First-principles data

r2SCAN with spin–orbit coupling run on Cs2In3 in I4/mmm, r2SCAN structure (remark: its Fermi surface is small, so slight doping could change this greatly; it has a gap, or nearly one, in some functional, so may be no metal) finished: ballistic-limit conductance per cross-sectional area, current crossing the (001) plane = 0.00225 ×10¹⁵ S/m², ballistic-limit conductance per cross-sectional area, current crossing the (100) plane = 0.00926 ×10¹⁵ S/m², ballistic-limit conductance per cross-sectional area, current crossing the (110) plane = 0.00871 ×10¹⁵ S/m², ballistic-limit conductance per cross-sectional area, current crossing the (101) plane = 0.00860 ×10¹⁵ S/m², ballistic-limit conductance per cross-sectional area, current crossing the (111) plane = 0.00840 ×10¹⁵ S/m²
ωB97M-V//PBE0-D3(BJ) run on gas-phase reaction SeH(NEtMe) → SeH(NHMe) + C2H4 (remark: not checked against measurements) finished: ΔH(298 K) of reaction = 85.5 kJ mol⁻¹, G(products) − G(reactants) at 298 K and 1 bar = 37 kJ mol⁻¹, G(products) − G(reactants) at 500 K and 1 bar = 4 kJ mol⁻¹, G(products) − G(reactants) at 700 K and 1 bar = -29 kJ mol⁻¹
r2SCAN+rVV10 run on free-standing (100) film of 5 cation layers cut from body-centred tetragonal (P42/mnm) GaN, indexed on a 5.5 × 5.5 × 3.2 Å cell, bare (remark: the same calculation in HSE06 missed its lab check; the k-mesh can miss a band edge) finished: ionisation energy from the bulk band edge (mean of both faces) = 5.93 eV
rev-vdW-DF2 run on pristine Ru(0001), ordered monolayer of the phosphonic acid C6H7O3P (R-PO(OH)2 → RPO3* + H2, R = phenyl), 3.17 molecules per nm², 1 per cell (remark: this kind of calculation missed its lab check; such tilts were far too large) finished: θ_tilt of the chains (vs surface normal) = 2 degrees
PBE0-D3(BJ)//ωB97X-D3(BJ) run on gaseous HfCl2(OH)2, name: dichlorodihydroxohafnium (remark: not checked against measurements) finished: vertical ionization energy = 10.94 eV, adiabatic ionization potential = 10.50 eV, electron affinity E(optimized neutral) − E(optimized anion) = 0.22 eV, negative-ion vertical detachment energy = 2.13 eV
HSE06 on r2SCAN geometries run on amorphous InGaZnO4 (cooled at 270 K/ps), O atom (bonded to 1 Ga and 2 Zn at 1.87 to 1.92 Å), defect-free, quenched sample 8 (remark: such values missed their lab check; a learned potential made the glass) finished: ¹⁷O C_Q = 3.39 MHz
r2SCAN on r2SCAN+rVV10 geometries run on clean InP(110), surface In atom (bonded to 3 P, and to Cl of the adsorbate; 0.3 Å below the adsorbate-free surface's top heavy atom) beside reacted HCl (split into Cl (on In) and H (on P)), coverage 0.68 per nm² (remark: other products may be lower) finished: atoms-in-molecules (AIM) charge on In in the ground state = 1.07 e, q_Bader(In) with the core hole (hole charge included) = 1.24 e
DFT-PBEsol run on Sc-P co-doped m-HfO2 (P21/c), 9.38 cat% Sc and 9.38 cat% P, stress-free, one quasi-random Hf26Sc3P3O64 cell finished: mean strain-clamped static permittivity, electronic plus ionic = 17.6, lowest principal clamped static permittivity ε^S = 15.5, middle eigenvalue of the static dielectric tensor at fixed strain = 16.8, ε_max^S (static, largest principal value) = 20.5